Within HSE06, O vacancy near the amorphous Al2O3/amorphous InGaZnO4 interface (z = 1.5 Å into amorphous InGaZnO4, with z = 0 at interface 1) (remark: one site in one model; one charge is only metastable; the glass itself may hold the carrier; a nearby site is lower; a lower state of another sort isn't counted; the carrier is trapped on other atoms nearby; a lower structure may be missing; this method missed its lab check) is found to have a +2/+1 CTL referenced to the VBM of amorphous InGaZnO4 of 2.78 eV and a +2/0 CTL referenced to the VBM of amorphous InGaZnO4 of 2.66 eV. Al_Ga+F near the a-SiO2/a-InGaZnO4 interface (model 2) (z = 2.3 Å into amorphous InGaZnO4, with z = 0 at interface 1) was studied in HISS (remark: one site in one model; the passivant doesn't stay bonded at the defect; includes a wider rearrangement of the stack; its depth differs with its charge; the same calculation in HSE06 missed its lab check), where its +1/-1 CTL referenced to the VBM of amorphous InGaZnO4 equals 1.62 eV. Within HSE06, near-interface Sn_Ga plus H in an a-HfO2/a-InGaZnO4 stack (z = 6.2 Å into amorphous InGaZnO4, with z = 0 at interface 1) (remark: one site in one model; a metastable level; the glass itself may hold the carrier; this method missed its lab check) is found to have a +1/0 CTL referenced to the VBM of amorphous InGaZnO4 of 2.33 eV.